Calculated properties

lanthanum gold bromide La4AuBr5 (C2/m), Te_Br center (site 2 of 3), 1 out of 15
functional: hybrid DFT (HSE06)
remark: doubtful: it includes the strain energy of another functional's geometry
substitution energy: 0.21 eV

strontium ruthenium copper oxide Sr2RuCuO6 (I4/m), (100) surface, 7.9 Å thick film
functional: DFT (r2SCAN)
remark: doubtful
work function: 5.41 eV